Calculated properties

[r2SCAN] O vacancy with 2 La in place of Hf and Zr beside it near the interface of orthorhombic Hf0.5Zr0.5O2(100) on amorphous SiO2, 0.3 Å into the orthorhombic Hf0.5Zr0.5O2 from interface 1 (remark: one site in one model; not checked against measurements): passivation reaction energy (negative if exothermic) exchanging atoms with double hcp La, hcp Hf and hcp Zr (Fermi level at mid-gap of orthorhombic Hf0.5Zr0.5O2) = 0.82 eV